Simulation summary

transition-state theory on optB88-vdW//r²SCAN+rVV10 gives the reaction [C5HF6O2]* + MoO2Cl2 → Cl* + [C5HF6O2]MoO2Cl at a full inhibitor layer of hexafluoroacetylacetone (enol) (bound by Hhfac + NH2* → C5HO2F6* + NH3; 1.7 per nm²) on amorphous Si3N4 with 4.3 NH2 and 4.3 NH per 100 Å² of surface (supercell area 1.16 nm², p_gas = 10 Pa) (remark: not checked against measurements; its edge-sharing tetrahedra may be unusually reactive; one patch of a glass that a learned potential made; the slab has a lower form; with estimated vibrations) a common logarithm of the forward reaction rate coefficient (per second, from the adsorbed state) at 400 °C of -1.0.
transition-state theory on ωB97M-V//r²SCAN+rVV10 predicts that the reaction Ru(tmm)(CO)3 → Ru(tmm)(CO)2* + CO (Ru(tmm)(CO)3 = tricarbonyl(trimethylenemethane)ruthenium) at a full inhibitor layer of bis(dimethylamino)dimethylsilane (bound by SiMe2(NMe2)2 + H* → SiC4H12N* + C2H7N; 0.7 per nm²) on methylated amorphous SiO2 with 2.8 Si-CH3/nm² and 1.4 OH/nm² (model of SiOCH) (supercell area 1.45 nm², p_gas = 10 Pa) (remark: not checked against measurements; from a constrained structure, not a true saddle; one patch of a glass that a learned potential made; the constraint may raise the top; the slab may have a lower form; with estimated vibrations) has a common logarithm of the forward reaction rate coefficient (per second, from the adsorbed state) at 250 °C of -12.2.